Calculated properties

Compound; Symmetry; Case; Functional; Remark; Result
bare W(110); -; "reaction MoF6 → MoF5* + F* at a full inhibitor layer of pyridine (bound by pyridine → C5H4N* + ½ H2; 4.7 per nm²), less one molecule per cell,, 1.48 nm² cell"; optB88-vdW//r2SCAN+rVV10; "not checked against measurements; the inhibitors move aside, over an unknown barrier"; reaction energy from the separated reactants to the adsorbed products -3.14 eV
underdense amorphous InGaZnO4 of density 5.53 g/cm³; -; "O atom (neighbours In at 2.07 Å (which has 6 O), In at 2.10 Å (5 O), In at 2.12 Å (5 O); 2.43 Å from the defect) at an O vacancy (charge +2; the missing O was bonded to 2 In, 1 Ga and 1 Zn; nearest metals Zn at 2.2 Å, In at 2.5 Å, In at 2.6 Å, Ga at 3.0 Å and Ga at 3.3 Å)"; r2SCAN meta-GGA; "not checked against measurements; a learned potential made the glass; includes a lasting rearrangement of the glass; without the cell's charged background, about 0.2 eV higher per unit of positive charge; with the core hole its sign may differ"; "O 1s BE shift (initial state only) vs. mean O BE of the defect-free film -0.66 eV; O 1s binding energy shift in the initial-state approximation, relative to the same atom without the defect -0.59 eV"
amorphous In-Ga-Zn oxide (In:Ga:Zn = 1:2:1); -; O atom (bonded to 2 Ga and 1 Zn at 1.82 to 2.07 Å), defect-free, quenched sample 1; r2SCAN with semicore states; "such values missed their lab check; a learned potential made the glass"; ¹⁷O quadrupole coupling C_Q (eQV_zz/h) 5.58 MHz
3C-GaP; -; vanadium dopant on a Ga site; HSE06 hybrid DFT; this method missed its lab check on levels; "ZPL position for hole capture by a center of charge -1 1.61 eV; lattice relaxation energy for hole capture by the -1 charge state 0.21 eV; average phonon energy for hole capture in charge state -1 29 meV; lower bound on the Huang–Rhys factor S for hole capture in charge state -1 7.1; classical energy barrier for hole capture by multiphonon emission at charge -1 2.36 eV; emission peak energy for radiative hole capture in charge state -1 1.40 eV"
hexagonal WC; P-6m2, No. 187; one O atom captured by the C monovacancy, O neighboring 6 W and 8 C, vacancy creation included, reference states: O2(g) for added O, elemental carbon for removed C; r2SCAN+rVV10 on rescaled r2SCAN geometries; not checked against measurements; "solution energy without ZPE correction -2.23 eV; energy of dissolution (r2SCAN ZPVE included) -2.20 eV"
gaseous TaH2Cl3; -; name: trichlorodihydridotantalum; ωB97M-V//ωB97X-D3(BJ); -; "E(cation, rearranged minimum) − E(cation, neutral geometry) -2.24 eV; energy change of the anion on relaxation from the neutral geometry -0.27 eV"
amorphous 3:1:1 indium-gallium-zinc oxide; -; O atom (bonded to 1 In, 2 Ga and 1 Zn at 1.93 to 2.23 Å), defect-free quenched configuration #1; r2SCAN meta-GGA; "such values missed their lab check; a learned potential made the glass"; "¹⁷O quadrupole coupling C_Q (eQV_zz/h) -2.17 MHz; quadrupolar asymmetry parameter η_Q 0.41"
fluorosilicate glass (SiOF) with 7 atomic percent fluorine (model composition Si36F8O68); -; reaction Si-O + NH3 → Si-NH2 + H-O of one molecule with one Si-O bond, transition structure for scission of a representative 1.62 Å bond in a 141° Si–O–Si bridge, target Si bound to 4 O, departing O to 2 Si; r2SCAN+rVV10; the glass is a bond-switching model; "imaginary-mode wavenumber with the rest of the host held rigid 159 cm^-1; separation between the Si under attack and the departing O 2.59 Å; r(Si_attacked–N_molecule) 1.83 Å; distance between the attacking molecule's nitrogen and the transferring hydrogen 1.07 Å; r(leaving O···transferred H) 1.60 Å"
2×1 reconstruction of the clean Ge(001) surface; -; reaction Al (adatom) + Ge (top layer) → Al (top layer) + Ge (adatom) (an adatom's exchange into the top layer), 2.56 nm² slab cell; rev-vdW-DF2//r2SCAN+rVV10; not checked against measurements; "reaction energy 0.06 eV; ΔE_r to the product at the lowest-energy site found 0.00 eV"
cubic RhAl; Pm-3m, No. 221; [001](100) slip; RPBE on r2SCAN geometries; not checked against measurements; γ_us (normal relaxation only) 1410 mJ/m²
O2/H(1 ML, fcc)/Ru(0001); -; molecular adsorption, coverage 0.99 nm⁻²; rev-vdW-DF2; "not checked against measurements; at best metastable, as a reacted form is lower in r2SCAN+rVV10; a bond of the surface opens"; binding energy to the surface (negative if bound) -0.74 eV
AlN(0001), with NH2 on three in four of the top Al atoms and NH3 on the rest; -; "reaction N-H* + HfCp2Cl2 → N-Hf(C5H5)Cl2* + CpH (with that N pulled off the surface, so that the unit has no bond to the surface; HfCp2Cl2 = dichlorobis(cyclopentadienyl)hafnium), 1.00 nm² cell, gas at 10 Pa"; transition-state theory on r2SCAN+rVV10; "this method missed its lab check on sticking probabilities; a higher saddle may lie on the way; a lower path may exist; the polar slab has an unscreened field; with estimated vibrations"; "log10(A / s⁻¹) for the reaction from the adsorbed state at 250 °C 12.4; log10 k_fwd (k_fwd in s⁻¹, adsorbed reactant) at 250 °C -16.0"
bare α-Al2O3(0001); -; "surface Al atom (bonded to 3 O, and to N of the adsorbate; 0.4 Å above the adsorbate-free surface's top heavy atom) beside intact adsorbed SiMe3(NMe2), coverage 0.73 per nm²"; r2SCAN ΔSCF on r2SCAN+rVV10 geometries; its lab check passed, but had no case like this; "Al 2p3/2 core-level shift with respect to the substrate line -0.55 eV; Al 2p3/2 core-level shift excluding final-state screening, relative to the same line of the substrate -0.79 eV; screening component of the substrate-referenced aluminum 2p3/2 binding-energy shift 0.24 eV"
BeTe; F-43m; inclusion of four hexagonally stacked layers on (111), both faces together; PBEsol on r2SCAN geometries; not checked against measurements; fault energy per unit area 37.4 mJ/m²
gaseous CrBr; -; name: chromium monobromide; ωB97M-V//ωB97X-D3(BJ); "not checked against measurements; a ground state's spin is unsure"; "EA_adiab 1.15 eV; anion VDE 1.31 eV"
zinc-blende InAs; F-43m, No. 216; interstitial P atom; r2SCAN+rVV10 with HSE06 band edges + a hydrogenic model with r2SCAN's band mass; "a lower state may be missing; spin-orbit coupling matters here, and is left out; this method missed its lab check"; "(+/0) donor level above the valence band 0.42 eV; (+/0) donor level below the conduction band 0.00 eV"
BPSG oxide with atomic ratios B/Si = 3/14 and P/Si = 2/14 (simulation cell Si28B6P4O75); -; one He atom, at one cell's bottleneck, in a ring of 5 Si, 3 B, 1 P and 9 O atoms, centred 1.91 Å from the nearest atom of the undisturbed glass, closest contact He to B 2.22 Å; PBE0-D3(BJ) on r2SCAN+rVV10 geometries; "not checked against measurements; the glass is a bond-switching model"; "energy barrier for permeation from the gas phase to the highest saddle point on the most favourable path through the glass 0.34 eV; bottleneck energy of the easiest diffusion path through the glass, relative to the most stable site 0.40 eV"
Zr in place of one Si atom 3.0 Å below the Si-terminated NiSi2(111) surface; -; -; rev-vdW-DF2; -; "height h of Zr above the top atoms of the bare surface -2.87 Å; Zr off-centering distance 0.16 Å; r(Zr–nearest Ni) 2.44 Å; r(Zr–nearest Si) 2.74 Å; atoms-in-molecules (AIM) charge of zirconium 1.40 e; maximum host-atom displacement 0.29 Å"
amorphous In-Ga-Zn oxide (In:Ga:Zn = 5:1:6); -; "H atom (neighbours Zn at 1.63 Å (which has 3 O), Zn at 1.76 Å (4 O); nearest O at 2.37 and 2.42 Å) at interstitial H (charge 0; as H on metal; nearest metals Zn at 1.6 Å, Zn at 1.8 Å, Zn at 2.4 Å, Zn at 3.2 Å and Zn at 3.3 Å)"; LAK on r2SCAN geometries; "a learned potential made the glass; the structure isn't a minimum in HSE06; this form is never the stable one in HSE06"; N_s↑ − N_s↓ in the atom's PAW sphere 0.076 electrons
HfO2/SiO2 on Si0.75Ge0.25(001) strained to Si; -; "Ge atom (bonded to 3 Si at 2.36 to 2.40 Å and 1 Ge at 2.42 Å; 5.9 Å into the Si0.75Ge0.25 from the Si0.75Ge0.25/SiO2 interface at the channel's upper face) in a stack"; HSE06 hybrid DFT; "one small model of the interface; the alloy is an ordered stand-in"; net charge on Ge from ground-state IAO population analysis -0.07 e
bixbyite In2O3; -; Mn dopant on an In site, charge +1, spin 3/2, on the In site with 6 O at a mean 2.18 Å, about S6 symmetry, nucleus: In with 6 O at 2.12 to 2.28 Å, 3.31 Å from the atom with the most spin, mean of 6 alike; PBEsol on HSE06 geometries; -; "NQCC of ¹¹⁵In 146 MHz; Voronoi atomic spin population ρ 0.008 electrons"
isolated K⁰–Se⁰ atom pair; -; spin-polarized (unrestricted), lowest state found; scalar-relativistic r2SCAN; -; "⟨S²⟩(R = 1.8 Å) 0.75; ⟨S²⟩(R = 2 Å) 0.75; ⟨S²⟩(R = 2.2 Å) 0.76; ⟨S²⟩(R = 2.4 Å) 0.76"
cubic Mo3Al; Pm-3n, No. 223; suspended (100)-oriented film, 0.19 nm in thickness,, 1 atomic layer, both faces Al/Mo-terminated, 300 K, current along the more conductive in-plane <100> axis; RPBE on rescaled r2SCAN geometries; "not checked against measurements; functionals differ widely on its moments; very sensitive to the Fermi level"; "ballistic electrical conductance per unit width with a rigid -0.2 eV shift of the Fermi level 3.50 G₀/nm; ballistic electrical conductance per unit width with a rigid -0.1 eV shift of the Fermi level 3.67 G₀/nm; ballistic electrical conductance per unit width with a rigid +0.1 eV shift of the Fermi level 5.69 G₀/nm; ballistic electrical conductance per unit width with a rigid +0.2 eV shift of the Fermi level 5.54 G₀/nm"
the reaction Mo(N(CH3)2)2* → Mo(CH3NCH2)(N(CH3)2)* + H* on Si-terminated Mo3Si(110); -; -; rev-vdW-DF2; the barrier may be too low, as DFT didn't follow the whole path; "C-H bond length in the transition state (breaking bond) 1.68 Å; imaginary frequency of the transition state (magnitude, rigid slab) 666 cm^-1; net Bader charge on the adsorbate in the activated complex -0.29 e; ZPE correction to the forward barrier -0.14 eV"